amorphous In-Ga-Zn-O (In:Ga:Zn = 1:4:1), Ga atom (bonded to 4 O; 3.18 Å from the defect) at an O vacancy (charge 0; the missing O was bonded to 2 Ga and 1 Zn; nearest metals Zn at 1.3 Å, Ga at 1.5 Å, Ga at 2.9 Å, Ga at 3.2 Å and Ga at 3.3 Å) | r²SCAN (remark: not checked against measurements; a learned potential made the glass; with the core hole its sign may differ) | Ga 1s XPS binding energy shift (initial-state approximation) referenced to the mean of all Ga sites in the defect-free film: 0.37 eV | defect-induced initial-state shift in the Ga 1s binding energy of the same atom: -0.08 eV
amorphous Ga-Zn oxide (Ga:Zn = 5:1), Ga atom (bonded to 4 O; 2.68 Å from the defect) at an O vacancy with two H 2.7 and 4.2 Å away (charge +2; as one H on metal and a hydroxyl; the missing O was bonded to 3 Ga; the metals nearest to the vacant site are Ga at 2.0 Å, Ga at 2.1 Å, Ga at 2.4 Å, Ga at 2.8 Å and Ga at 3.4 Å) | r²SCAN (remark: not checked against measurements; a learned potential made the glass; without the cell's charged background, about 0.2 eV higher per unit of positive charge; with the core hole its sign may differ) | Ga 1s XPS binding energy shift (initial-state approximation) referenced to the mean of all Ga sites in the defect-free film: -0.07 eV | defect-induced initial-state shift in the Ga 1s binding energy of the same atom: 0.17 eV
Ga2O3 in the amorphous state, Ga atom (bonded to 5 O; 3.78 Å from the defect) at an O vacancy (charge 0; the missing O was bonded to 3 Ga; nearest metals Ga at 1.5 Å, Ga at 1.6 Å, Ga at 2.1 Å, Ga at 3.2 Å and Ga at 3.4 Å) | r²SCAN (remark: not checked against measurements; a learned potential made the glass; with the core hole its sign may differ) | Ga 1s XPS binding energy shift (initial-state approximation) referenced to the mean of all Ga sites in the defect-free film: 0.26 eV | defect-induced initial-state shift in the Ga 1s binding energy of the same atom: 0.28 eV
amorphous In-Ga-Zn-O (In:Ga:Zn = 1:3:6), Ga atom (bonded to 4 O; 2.65 Å from the defect) at interstitial H (charge -1; as a hydroxyl; nearest metals Zn at 2.4 Å, Ga at 2.4 Å, Zn at 2.5 Å, Zn at 2.6 Å and Ga at 2.6 Å) | r²SCAN (remark: not checked against measurements; a learned potential made the glass; metals trap two of the electrons, and in HSE06 such forms are almost never as stable as charge +1; includes a lasting rearrangement of the glass; without the cell's charged background, about 0.2 eV higher per unit of positive charge; with the core hole its sign may differ) | Ga 1s XPS binding energy shift (initial-state approximation) referenced to the mean of all Ga sites in the defect-free film: 0.16 eV | defect-induced initial-state shift in the Ga 1s binding energy of the same atom: -0.11 eV
amorphous indium-gallium oxide (1:5 In:Ga), Ga atom (neighbours O at 1.87, 1.90, 1.96 and 1.98 Å; H at 1.61 Å; nearest metal Ga at 2.75 Å; 1.61 Å from the defect) at an O vacancy with two H 3.9 and 4.1 Å away (charge 0; as two H on metals; the missing O was bonded to 3 Ga; the metals nearest to the vacant site are Ga at 2.1 Å, Ga at 2.1 Å, Ga at 2.8 Å, Ga at 2.9 Å and Ga at 2.9 Å) | r²SCAN (remark: not checked against measurements; a learned potential made the glass; includes a lasting rearrangement of the glass; with the core hole its sign may differ) | Ga 1s XPS binding energy shift (initial-state approximation) referenced to the mean of all Ga sites in the defect-free film: -0.58 eV | defect-induced initial-state shift in the Ga 1s binding energy of the same atom: -0.68 eV
amorphous In-Ga-Zn-O (In:Ga:Zn = 1:2:1), Ga atom (bonded to 5 O; 2.38 Å from the defect) at interstitial H (charge +1; as a hydroxyl; nearest metals Ga at 2.4 Å, Zn at 2.6 Å, Ga at 2.7 Å, Ga at 3.3 Å and In at 3.4 Å) | r²SCAN (remark: not checked against measurements; a learned potential made the glass; without the cell's charged background, about 0.2 eV higher per unit of positive charge; with the core hole its sign may differ) | Ga 1s XPS binding energy shift (initial-state approximation) referenced to the mean of all Ga sites in the defect-free film: 0.42 eV | defect-induced initial-state shift in the Ga 1s binding energy of the same atom: 0.15 eV
amorphous In-Ga-Zn-O (In:Ga:Zn = 2:3:1), Ga atom (with a share of the trapped electrons; neighbours O at 1.88, 1.91 and 1.96 Å; nearest metal In at 2.65 Å; 3.05 Å from the defect) at interstitial H (charge -1; as a hydroxyl; nearest metals Ga at 2.4 Å, Zn at 2.6 Å, In at 2.8 Å, Ga at 3.0 Å and Ga at 3.1 Å) | r²SCAN (remark: not checked against measurements; a learned potential made the glass; metals trap two of the electrons, and in HSE06 such forms are almost never as stable as charge +1; includes a lasting rearrangement of the glass; without the cell's charged background, about 0.2 eV higher per unit of positive charge; with the core hole its sign may differ) | Ga 1s XPS binding energy shift (initial-state approximation) referenced to the mean of all Ga sites in the defect-free film: 0.16 eV | defect-induced initial-state shift in the Ga 1s binding energy of the same atom: 0.49 eV
amorphous gallium-zinc oxide (2:1 Ga:Zn), Ga atom (bonded to 4 O; 3.21 Å from the defect) at an O vacancy with one H 3.6 Å away (charge -1; as H on metal; the missing O was bonded to 2 Ga and 1 Zn; the metals nearest to the vacant site are Ga at 1.5 Å, Ga at 1.6 Å, Zn at 2.1 Å, Ga at 3.2 Å and Ga at 3.2 Å) | r²SCAN (remark: not checked against measurements; a learned potential made the glass; metals trap two of the electrons; includes a lasting rearrangement of the glass; without the cell's charged background, about 0.2 eV higher per unit of positive charge; with the core hole its sign may differ) | Ga 1s XPS binding energy shift (initial-state approximation) referenced to the mean of all Ga sites in the defect-free film: -0.15 eV | defect-induced initial-state shift in the Ga 1s binding energy of the same atom: -0.04 eV
amorphous indium-gallium oxide (1:2 In:Ga), Ga atom (bonded to 4 O; 3.75 Å from the defect) at an O vacancy (charge 0; the missing O was bonded to 2 In and 1 Ga; nearest metals Ga at 1.4 Å, In at 2.1 Å, In at 2.5 Å, Ga at 2.9 Å and Ga at 3.3 Å) | r²SCAN (remark: not checked against measurements; a learned potential made the glass; with the core hole its sign may differ) | Ga 1s XPS binding energy shift (initial-state approximation) referenced to the mean of all Ga sites in the defect-free film: -0.03 eV | defect-induced initial-state shift in the Ga 1s binding energy of the same atom: 0.08 eV
amorphous indium-gallium oxide (2:1 In:Ga), Ga atom (bonded to 4 O; 3.24 Å from the defect) at interstitial H (charge +1; as a hydroxyl; nearest metals In at 2.3 Å, In at 2.6 Å, In at 2.7 Å, In at 2.7 Å and Ga at 3.0 Å) | r²SCAN (remark: not checked against measurements; a learned potential made the glass; without the cell's charged background, about 0.2 eV higher per unit of positive charge; with the core hole its sign may differ) | Ga 1s XPS binding energy shift (initial-state approximation) referenced to the mean of all Ga sites in the defect-free film: 0.29 eV | defect-induced initial-state shift in the Ga 1s binding energy of the same atom: -0.09 eV
amorphous indium-gallium oxide (1:1 In:Ga), Ga atom (neighbours O at 1.86, 1.92, 1.94, 2.04, 2.10 and 2.21 Å; nearest metal Ga at 2.75 Å), defect-free quenched configuration #6 | r²SCAN (remark: not checked against measurements; a learned potential made the glass) | Ga 1s XPS binding energy shift (initial-state approximation) referenced to the mean of all Ga sites in the defect-free film: -0.28 eV
amorphous gallium-zinc oxide (1:2 Ga:Zn), Ga atom (bonded to 4 O; 2.55 Å from the defect) at interstitial H (charge -1; as H on metal; nearest metals Ga at 1.5 Å, Ga at 2.6 Å, Zn at 2.9 Å, Zn at 3.0 Å and Ga at 3.1 Å) | r²SCAN (remark: not checked against measurements; a learned potential made the glass; usually not the lowest form at this charge; includes a lasting rearrangement of the glass; without the cell's charged background, about 0.2 eV higher per unit of positive charge; with the core hole its sign may differ) | Ga 1s XPS binding energy shift (initial-state approximation) referenced to the mean of all Ga sites in the defect-free film: -0.29 eV | defect-induced initial-state shift in the Ga 1s binding energy of the same atom: -0.74 eV
amorphous gallium-zinc oxide (1:1 Ga:Zn), Ga atom (bonded to 4 O; 1.97 Å from the defect) at an O vacancy (charge +2; the missing O was bonded to 2 Ga and 1 Zn; nearest metals Ga at 2.0 Å, Ga at 2.1 Å, Zn at 2.5 Å, Ga at 3.3 Å and Ga at 3.4 Å) | r²SCAN (remark: not checked against measurements; a learned potential made the glass; without the cell's charged background, about 0.2 eV higher per unit of positive charge; with the core hole its sign may differ) | Ga 1s XPS binding energy shift (initial-state approximation) referenced to the mean of all Ga sites in the defect-free film: 0.63 eV | defect-induced initial-state shift in the Ga 1s binding energy of the same atom: 0.98 eV